Simulation summary

We ran r²SCAN+rVV10 on Cmcm TiSi2(010) on Fm-3m Cu(110), fit 4 and found that its work of separation is 3.68 J/m², its shortest distance across is 2.28 Å and its contact potential is -0.866 eV.
We ran r²SCAN+rVV10 on the Fm3̄m TiN(100)/P6₃/mmc Lu(0001) interface and found that its work of separation is 2.67 J/m², its shortest distance across is 2.28 Å and its contact potential is -0.756 eV.
We ran r²SCAN+rVV10 on the I4₁/amd Sn(101)/P6₃/mmc Ru₂B₃(101̄0) interface, lattice match 3 and found that its work of separation is 2.16 J/m², its shortest distance across is 2.75 Å and its contact potential is -0.682 eV.
When the Pm3̄m NdZn(100)/Pmc2₁ ScAlN₂(010) [wurtzite (10-10)] interface is calculated with r²SCAN+rVV10 (remark: this method failed a lab check: work of separation), the work of separation is 2.05 J/m².
We ran r²SCAN+rVV10 on Fm-3m YSe(100) on P-3m1 Ce2N2Se(01-11) (remark: this method failed a lab check: work of separation) and found that its work of separation is 1.28 J/m².
When the R3̄m NaYS₂(101̄4)/Fd3̄m Ge(100) interface is calculated with r²SCAN+rVV10, the work of separation is 0.971 J/m², the shortest distance across is 2.44 Å and the interface dipole is -1.47 eV.
When the Cmcm LaRh(010)/I4/mcm Fe₂B(101) interface is calculated with r²SCAN+rVV10, the work of separation is 2.65 J/m², the shortest distance across is 2.18 Å and the contact potential is -1.29 eV.
We ran r²SCAN+rVV10 on the P3̄m1 Co₂AlSi₂(011̄1)/Pbcm PbO(100) interface (remark: this method failed a lab check: work of separation) and found that its work of separation is 0.486 J/m².
When I4/mcm CoSn2(100) on I-42d CuAlSe2(101) is calculated with r²SCAN+rVV10 (remark: this method failed a lab check: work of separation), the work of separation is 0.822 J/m².
When the Fd3̄m Ag₂MoO₄(110)/Pm3̄m SrTiO₃(110) interface is calculated with r²SCAN+rVV10, the work of separation is 1.32 J/m², the shortest distance across is 2.08 Å and the interface dipole is 0.0878 eV.
When the I4̄2d AgInSe₂(110)/Fm3̄m CsF(110) interface is calculated with r²SCAN+rVV10, the work of separation is 0.618 J/m², the shortest distance across is 2.08 Å and the interface dipole is 2.20 eV.
When the P4/mmm TiAlN₂(001) [rock salt (100)]/Fm3̄m Ca(100) interface is calculated with r²SCAN+rVV10, the work of separation is 0.841 J/m², the shortest distance across is 2.79 Å and the contact potential is -1.20 eV.
We ran r²SCAN+rVV10 on the Fm3̄m Cu(100)/P2₁/c TaON(100) interface (remark: this method failed a lab check: work of separation) and found that its work of separation is 1.52 J/m².
We ran r²SCAN+rVV10 on the P4̄m2 AlGaAs₂(100) [zincblende (110)]/I4/mmm K₂HgO₂(001) interface and found that its work of separation is 0.185 J/m², its shortest distance across is 3.37 Å and its interface dipole is 0.904 eV.
When the Fm3̄m Cs₂TeCl₆(100)/Fd3̄m Si(100) interface, lattice match 4 is calculated with r²SCAN+rVV10, the work of separation is 0.641 J/m², the shortest distance across is 2.10 Å and the interface dipole is -0.837 eV.
We ran r²SCAN+rVV10 on Ga(010)/X1 oxyorthosilicate-type La₂SiO₅(100) (remark: this method failed a lab check: a work of adhesion's change between two substrates) and found that its work of separation is 0.880 J/m², its work of adhesion (at most twice the metal's surface energy) is 0.878 J/m² and its contact angle is 110 degrees.